Simulation summary

According to rev-vdW-DF2, a 2D sheet of monoclinic WMoS3Se [P2/m] (2 monolayers) has an ionisation energy of 5.8 eV.
At the rMGGAC level, the (101) surface of Ga2Te5 [I4/m] (20.6 Å film) shows an ionisation energy of 5.6 eV.
At the TM level, the (100) surface plane of orthorhombic Sn2Ge3SeTe4 [Imm2] (6.3-Å-thick slab) shows an ionisation energy of 4.5 eV.
According to HISS, the (100) surface of Cs2CuAuI6 [I4/mmm] (16.1 Å film) has an ionisation energy of 6.8 eV.
At the LDA level, a sheet of Sb2SSe2 [R3m] (3 layers) (remark: doubtful) shows an ionisation energy of 6.0 eV.
According to HSE12, the (110) surface plane of monoclinic ordered FrBr0.4I0.6 [C2/m] (10.1-Å-thick slab) has an ionisation energy of 6.0 eV.
According to rVV10, a 2D sheet of monoclinic Sn3Ge2S5Se5 [Cm] (2 monolayers) (remark: doubtful) has an ionisation energy of 5.9 eV.
At the LDA level, a 2D sheet of monoclinic PbMn2Br6 [C2/m] (2 monolayers) shows an ionisation energy of 6.2 eV.
According to LDA, a slab cut parallel to the (100) plane of AgBS2 (film thickness ~13 Å, plane indexed on the ordered lattice, Te replacing the outermost S atoms) has an ionisation energy of 5.2 eV.
At the PBEsol level, Se substituting for S in a sheet of YSI (1 in 12) shows an ionisation energy of 6.5 eV.
According to PBEsol, the (11-20) surface plane of rhombohedral Ge2Si7C [R3m] (3.7-Å-thick slab) has an ionisation energy of 4.7 eV.
According to HSE06, the (110) surface plane of orthorhombic ordered Cd0.75Zn0.25Te [Pmc21] (8.6-Å-thick slab) has an ionisation energy of 5.8 eV.